Simulation summary

## shorted metal-ferroelectric-metal structure of Pca2_1 Hf0.5Zr0.5O2(111) with Ru(0001) as top and bottom electrodes, 6 cation planes thick, ordered alloy, hcp Ru strained to fit the film, abrupt single-domain model, polarization counted from cubic fluorite, polarized from bottom to top, with one added H atom in the bottom electrode, one per 45 Å², neutral cell
r2SCAN+rVV10 results
remark: not checked against measurements
distance from the added H to the nearest Ru (after relaxation): 1.81 Å